r2SCAN+rVV10 run on Cs₂PoI₆ [Fm3̄m, #225] finished: avg. Bader vol. (Cs) = 41.7 Å³, avg. Bader vol. (Po) = 23.7 Å³, avg. Bader vol. (I) = 50.4 Å³